Calculations on a neutral Mn vacancy in Yb2MnSe4 in Fd-3m (28-atom cell) with PBEsol yield a mean outward shift of the defect site's first shell of neighbours of 0.096 Å and a largest shift of a host atom of 0.097 Å.

Calculations on a neutral Zn vacancy (VZn) in Y2ZnAl3 in Fmmm (supercell of 36 atoms) with r²SCAN yield a mean outward shift of the defect site's first shell of neighbours of -0.052 Å and a largest shift of a host atom of 0.156 Å.

Calculations on Ba replacing Ti (BaTi) in Ti3Sn in Pm-3m (1 of 24 replaced) with r²SCAN yield a density of states within about 0.4 eV of the Fermi level of 1.298 states/eV per atom.

With PBEsol, we obtain for Ti2CO in P4/mmm a transverse speed of sound in a polycrystal of 5.709 km/s and an elastic Debye temperature of 884.1 K.